[HISS] an O vacancy with 2 Al in place of 2 Hf beside it near the interface of amorphous HfO2 on amorphous In2O3, 0.0 Å into the amorphous HfO2 from interface 1 (remark: one site in one model; a metastable level in HSE06; the defect moves or rebonds away from this site; a nearby site is lower; a lower state of another sort isn't counted; the same calculation in HSE06 missed its lab check): defect level (+1/0) above EV of a-In₂O₃ = 1.69 eV